Computed values

r²SCAN gives the HfCu₆Zn₂Ga₄ (010) surface in Immm (remark: on the HfZn2Ga2 side of (010), with the saddle 0.09 eV below the gas) a barrier to splitting gaseous NH3 in r2SCAN of 0.00 eV.